SnSi<sub>2</sub> [I-4m2], +1% biaxial strain in the (001) plane by B3LYP => computed bandgap 1.46 eV
In<sub>3</sub>TiAl<sub>2</sub>Sb<sub>6</sub> [Pmm2] by DFT (PBEsol) (remark: without LO-TO splitting) => highest phonon wavenumber at q = 0 (without LO–TO splitting) 297 cm⁻¹
LaRh<sub>2</sub>Si<sub>2</sub>N [I4/mmm], +3% biaxial strain in the (100) plane by PET-OMAD-S (machine-learned potential) => lowest ω<sub>opt</sub>(Γ) (< 0 if imaginary) 69.80 cm⁻¹
HgZn<sub>3</sub>Se<sub>3</sub>Te [Pmm2] by DFT (r2SCAN) => lowest ω<sub>opt</sub>(Γ) (< 0 if imaginary) 26.90 cm⁻¹
MgLu<sub>2</sub>HfO<sub>6</sub> [R-3] by DFT (PBEsol) => electron band mass 0.44 mₑ
CsSiO6I [P312, trigonal] by PBE0+SOC => bulk modulus B 67 GPa
Al3PSb2 [Imm2], +3% biaxial strain in the (001) plane by PBEsol+D3 => strain-induced change in total energy 12.42 meV/atom, average in-plane stress (tensile positive) 2.469 GPa
Cu3TaS3Te [R3m] by DFT (LDA) => formation energy -0.58 eV per atom
CoPtF<sub>6</sub> [R-3], +0.8% biaxial strain in the (10-10) plane by DFT (PBEsol) => lowest ω<sub>opt</sub>(Γ) (< 0 if imaginary) 128.8 cm⁻¹
Zr4VWN6 [C2/m] by DFT (r2SCAN) (remark: not the ground state) => average nearest-neighbor distance around V (CN = 6) 2.217 Å, average nearest-neighbor distance around W (CN = 6) 2.264 Å
MgHgZn<sub>2</sub>Se<sub>4</sub> [P-4m2] by r2SCAN+SOC => atomic volume 25.1 A^3/atom
Cd4S3Se [Cm] by PET-OMat-S (machine-learned potential) => atomic volume 27.0 A^3/atom